Calculated properties

Compound & Symmetry & Case & Functional & S at carrier concentration 1e+18 cm⁻³ and T = 900 K [uV/K] & S at carrier concentration 1e+19 cm⁻³ and T = 900 K [uV/K] & S at carrier concentration 1e+20 cm⁻³ and T = 900 K [uV/K] & S at carrier concentration 1e+21 cm⁻³ and T = 900 K [uV/K] \\
\hline
La3NS3 & Pnma & conduction electrons & HSE06+SOC & -567 & -369 & -181 & -44 \\